HSE12s+SOC predicts that the (11-20) surface of RbNaHg2Br6 in R-3 (10.7 Å film) (remark: doubtful: the cells may differ in a second way, such as a distortion that only some of them made, so their differences needn't come from the stated change) has an IP of 7.55 eV.
DFT (r2SCAN) predicts that the (1 0 1) surface of scheelite-type VScO4 (film 4.4 angstroms in thickness) has an IP of 7.65 eV.
DFT-PBEsol predicts that the (11-20) surface of RhLiRb2H6 in #164 (film 5.9 angstroms in thickness) has an IP of 4.09 eV.
r²SCAN+SOC gives the (11-20) surface of HfSrP2 in #160 (film 11.5 angstroms in thickness) an IP of 3.43 eV.